PBE+D3(BJ) run on HfPtS2Se2 (C2/m, #12) (remark: doubtful) finished: lattice parameter along the a axis = 12.40 angstrom
DFT (PBEsol) run on InBP2 (R3m), +2.4% biaxial strain in the (0001) plane finished: lattice parameter along the a axis = 3.716 angstrom, c lattice constant = 18.60 angstrom, mass per unit volume = 4.202 g cm⁻³, ⟨dNN⟩ = 2.133 angstrom, shortest P–X distance (X in the first shell) = 1.933 angstrom, maximum distance from P to its first-shell neighbors = 2.224 angstrom
DFT (PBE) run on ordered Ge0.8Si0.2 (C2/m, #12) finished: lattice parameter along the a axis = 13.37 angstrom, unit-cell edge length b = 4.036 angstrom, c lattice constant = 9.876 angstrom, mass per unit volume = 4.564 g cm⁻³, ⟨dNN⟩ = 2.446 angstrom, lattice parameter β (conventional cell) = 119.5 degrees
PBE+U run on Gd2Au2Cd (P4/mbm) finished: lattice parameter along the a axis = 7.991 angstrom, c lattice constant = 3.846 angstrom
DFT (PBEsol) run on In2NAs (P3m1, #156) finished: lattice parameter along the a axis = 3.865 angstrom, c lattice constant = 6.579 angstrom, mass per unit volume = 6.215 g cm⁻³, ⟨dNN⟩ = 2.292 angstrom, shortest In–X distance (X in the first shell) = 2.164 angstrom, maximum distance from In to its first-shell neighbors = 2.296 angstrom
DFT (PBEsol) run on Hf2Nb3N5 (R-3m, #166) finished: lattice parameter along the a axis = 3.133 angstrom, c lattice constant = 38.16 angstrom, mass per unit volume = 10.84 g cm⁻³, ⟨dNN⟩ = 2.206 angstrom
PBE+D3(BJ) run on ordered SnS1.8Se0.2 (P3m1, #156) finished: lattice parameter along the a axis = 3.685 angstrom, c lattice constant = 29.11 angstrom, mass per unit volume = 4.663 g cm⁻³, ⟨dNN⟩ = 2.594 angstrom
DFT (PBE) run on NiAl7 (Cmmm, #65), -3% uniaxial strain along [100] finished: lattice parameter along the a axis = 7.441 angstrom, unit-cell edge length b = 11.92 angstrom, c lattice constant = 2.777 angstrom, mass per unit volume = 3.339 g cm⁻³, ⟨dNN⟩ = 2.613 angstrom, shortest Al–X distance (X in the first shell) = 2.544 angstrom
DFT (PBE) run on ordered In0.5Al0.5Sb (R3m, #160) finished: lattice parameter along the a axis = 4.541 angstrom, c lattice constant = 22.26 angstrom, mass per unit volume = 4.828 g cm⁻³, ⟨dNN⟩ = 2.736 angstrom, shortest Sb–X distance (X in the first shell) = 2.688 angstrom, maximum distance from Sb to its first-shell neighbors = 2.866 angstrom
DFT (r2SCAN) run on Hf2MoN3 (Immm, #71), at 12 GPa finished: lattice parameter along the a axis = 3.098 angstrom, unit-cell edge length b = 4.407 angstrom, c lattice constant = 9.392 angstrom, mass per unit volume = 12.82 g cm⁻³, ⟨dNN⟩ = 2.177 angstrom, mean distance d_avg of the 6 nearest atoms from the Hf site = 2.187 angstrom
DFT (PBEsol) run on Si2GeSn (Cm), -0.5% uniaxial strain along [100] finished: lattice parameter along the a axis = 17.62 angstrom, unit-cell edge length b = 4.008 angstrom, c lattice constant = 8.258 angstrom, mass per unit volume = 4.347 g cm⁻³, ⟨dNN⟩ = 2.430 angstrom, shortest Si–X distance (X in the first shell) = 2.333 angstrom
DFT (r2SCAN) run on Ru3Ir5 (Amm2, #38), +2.4% biaxial strain in the (001) plane finished: lattice parameter along the a axis = 4.452 angstrom, unit-cell edge length b = 5.588 angstrom, c lattice constant = 9.310 angstrom, mass per unit volume = 18.13 g cm⁻³, ⟨dNN⟩ = 2.709 angstrom, shortest Ir–X distance (X in the first shell) = 2.708 angstrom